First-principles data

crystal & space group & system & method & remark & result \\
\hline
YTiRu2 & P4/mmm & - & GGA-PBEsol & - & energy of formation -0.44 eV per atom \\
hexagonal Co$_6$ZnGaSi$_4$ & P6/mmm & - & PET-OMat-S (machine-learned potential) & without LO-TO splitting & top optical phonon 469 cm⁻¹ \\
triclinic Pd$_2$CuZn & P$\bar{1}$ & - & r²SCAN & - & density of states within about 0.4 eV of the Fermi level 0.407 states/eV per atom \\
SrAg2S2 & I4/mmm & - & GGA-PBEsol & without LO-TO splitting & top optical phonon 271 cm⁻¹ \\
tetragonal MgCdSi$_2$As$_4$ & I$\bar{4}$ & - & GGA-PBEsol & doubtful & mean electronic relative permittivity 11.81; long-wavelength refractive index (mean over directions) 3.436 \\
cubic TiNiCo$_4$ & F$\bar{4}$3m & - & GGA-PBEsol & - & density of states within about 0.2 eV of the Fermi level 1.562 states/eV per atom; spin polarisation near the Fermi level -69.53 %; largest spin moment on one atom 1.353 μB \\
Gd2Si2O7 & C2/m & +1.5% biaxial strain in the (100) plane & MACE-MPA-0 (machine-learned potential) & - & energy relative to the unstrained cell 3.647 meV/atom; mean in-plane stress, positive in tension 2.818 GPa \\
rhombohedral strontium carbonate & R3m & [0001] axis strained uniaxially by +1.5% & SCAN & - & energy relative to the unstrained cell 0.090 meV/atom; uniaxial stress, positive in tension 0.628 GPa \\
trigonal B$_4$N$_3$P & P3m1 & - & GGA-PBEsol & - & lowest optical phonon at the zone centre (negative if imaginary) 216.4 cm⁻¹; resistivity from phonons at 300 K (in the basal plane) 25.66 μΩ cm; resistivity from phonons at 300 K (along c) 65.42 μΩ cm; electron-phonon coupling constant λ 0.269; electrons' mean free path at 300 K 12.76 nm \\
hexagonal ZrVC$_2$ & P6$_3$/mmc & - & r²SCAN & - & volume 10.8 Å³ per atom \\
Cu3Au-type NiPt$_3$ & - & - & DFT-LDA & doubtful & net moment 0.26 μB per atom \\
trigonal ZrPt$_2$Se$_6$ & P$\bar{3}$m1 & - & DFT-LDA & - & density of states within about 0.2 eV of the Fermi level 0.134 states/eV per atom \\